Calculated properties

At the r2SCAN with HSE06 band edges level, a zinc-on-germanium antisite in kesterite-type copper zinc germanium sulfide shows a unpaired electrons (charge 0) of 0.00, a unpaired electrons (charge -1) of 1 and a unpaired electrons (charge -2) of 0.00.
At the r2SCAN with HSE06 band edges level, a cobalt substitutional on gallium in chalcopyrite silver gallium selenide shows a unpaired electrons (charge 0) of 4 and a unpaired electrons (charge -1) of 3.
According to r2SCAN with HSE06 band edges, a nitrogen substitutional on sulfur in orthorhombic Be₂ZnS₃ (space group Fdd2, no. 43) (at (0.02, 0.42, 0.62) on the 16b Wyckoff position) has a unpaired electrons (charge +1) of 0.00, a unpaired electrons (charge 0) of 1 and a unpaired electrons (charge -1) of 0.00.
According to r2SCAN with HSE06 band edges, a tantalum substitutional on magnesium in cubic Zn₇MgSe₈ (space group F4̄3m, no. 216) (remark: further charges may be stable) has a unpaired electrons (charge +3) of 0.00, a unpaired electrons (charge +2) of 1 and a unpaired electrons (charge +1) of 2.
According to r2SCAN with HSE06 band edges, B vacancy in Cu2B2SeS3 (space group C2) has a unpaired electrons (charge +1) of 0.00, a unpaired electrons (charge 0) of 1, a unpaired electrons (charge -1) of 0.00, a unpaired electrons (charge -2) of 1 and a unpaired electrons (charge -3) of 0.00.
At the r2SCAN+rVV10 with HSE06 band edges level, a magnesium monovacancy in orthorhombic MgCaBaAsP (space group Cmc2₁, no. 36) (remark: further charges may be stable) shows a unpaired electrons (charge +4) of 0.00, a unpaired electrons (charge +3) of 1 and a unpaired electrons (charge -2) of 0.00.
According to r2SCAN with HSE06 band edges, Mg on Al's site in chalcopyrite AgAlS2 (space group I-42d) has a unpaired electrons (charge 0) of 1 and a unpaired electrons (charge -1) of 0.00.
According to r2SCAN with HSE06 band edges, N on S's site in Cd3BeS4 (space group I-42m) has a unpaired electrons (charge +2) of 1, a unpaired electrons (charge +1) of 0.00 and a unpaired electrons (charge -1) of 0.00.